First-principles data

formula & space group & method & result \\
\hline
orthorhombic silicon(IV) selenide & - & r2SCAN+rVV10 shifted to the HSE06 gap & refractive index for 589 nm light polarised parallel to the a-axis 2.29; n (E ∥ b, λ = 589 nm) 2.29; n (E ∥ c, λ = 589 nm) 2.57 \\
ZnTiSb2O6 & P1 & r2SCAN shifted to the HSE06 gap & real part of the refractive index at 589 nm with the electric field 51° off the a axis 2.18; index of refraction at 589 nm along a principal axis tilted 21° from b 2.29; refractive index (589 nm, 44° from c) 2.35 \\
K3GdAs2S8 & C2/c & r2SCAN+rVV10 shifted to the HSE06 gap & real part of the refractive index at 589 nm with the electric field 31° off the a axis 2.14; refractive index (589 nm, 58° from c) 2.24; n (E ∥ b, λ = 589 nm) 2.27 \\
BaIn$_2$P$_2$ & No. 14 & r2SCAN+rVV10 shifted to the HSE06 gap & principal refractive index at 589 nm (axis close to the bc-plane normal) 3.96; refractive index (589 nm, 8° from c) 4.27; n (E ∥ b, λ = 589 nm) 4.43 \\
C$_{12}$H$_{11}$FeNO$_5$S & No. 2 & r2SCAN+rVV10 shifted to the HSE06 gap & index of refraction at 589 nm along a principal axis tilted 33° from b 1.82; real part of the refractive index at 589 nm with the electric field 19° off the a axis 1.91; refractive index (589 nm, 24° from c) 1.98 \\
C$_{24}$H$_{38}$Cu$_4$I$_6$N$_4$O$_4$ & No. 2 & r2SCAN+rVV10 shifted to the HSE06 gap & real part of the refractive index at 589 nm with the electric field 38° off the a axis 1.81; refractive index (589 nm, 38° from c) 1.91; index of refraction at 589 nm along a principal axis tilted 35° from b 1.97 \\
yellow-phase rubidium triiodoplumbate & - & r2SCAN+rVV10 shifted to the HSE06 gap & refractive index for 589 nm light polarised parallel to the a-axis 2.32; n (E ∥ b, λ = 589 nm) 2.40; n (E ∥ c, λ = 589 nm) 2.35 \\
K3Ce3HfS8 & R-3m & r2SCAN+rVV10 shifted to the HSE06 gap & ordinary-ray index of refraction at a wavelength of 589 nm 2.16; n (E ∥ c, λ = 589 nm) 1.98 \\
cesium vanadium trioxide (CsVO$_3$) & No. 57 & r2SCAN shifted to the HSE06 gap & refractive index for 589 nm light polarised parallel to the a-axis 1.92; n (E ∥ b, λ = 589 nm) 1.91; n (E ∥ c, λ = 589 nm) 1.79 \\
CaMn(SO$_4$)$_2$ & No. 12 & r2SCAN+U shifted to the HSE06 gap & n (E ∥ b, λ = 589 nm) 1.63; real part of the refractive index at 589 nm with the electric field 7° off the a axis 1.63; refractive index at 589 nm nearly normal to the ab plane 1.65 \\
CsBe₂UF₈ & No. 155 & r2SCAN+U shifted to the HSE06 gap & ordinary-ray index of refraction at a wavelength of 589 nm 1.48; n (E ∥ c, λ = 589 nm) 1.47 \\
C$_{12}$H$_{12}$F$_6$N$_2$O$_4$Si & No. 14 & r2SCAN+rVV10 shifted to the HSE06 gap & n (E ∥ b, λ = 589 nm) 1.60; real part of the refractive index at 589 nm with the electric field 17° off the a axis 1.70; refractive index (589 nm, 59° from c) 1.78 \\
LiPbVO$_4$ & No. 11 & r2SCAN+rVV10 shifted to the HSE06 gap & real part of the refractive index at 589 nm with the electric field 22° off the a axis 2.16; n (E ∥ b, λ = 589 nm) 2.17; refractive index (589 nm, 38° from c) 2.24 \\
Zn$_3$CoFe$_8$O$_{16}$ & No. 115 & r2SCAN+U shifted to the HSE06 gap & ordinary-ray index of refraction at a wavelength of 589 nm 2.28; n (E ∥ c, λ = 589 nm) 2.30 \\
RbPb$_2$P$_5$O$_{15}$ & No. 7 & r2SCAN shifted to the HSE06 gap+SOC & refractive index for 589 nm light polarised parallel to the a-axis 1.73; n (E ∥ b, λ = 589 nm) 1.75; refractive index n for 589 nm light polarised normal to (001) 1.75 \\
CsErCdSe$_3$ & No. 63 & r2SCAN+rVV10 shifted to the HSE06 gap & refractive index for 589 nm light polarised parallel to the a-axis 2.48; n (E ∥ b, λ = 589 nm) 2.35; n (E ∥ c, λ = 589 nm) 2.52 \\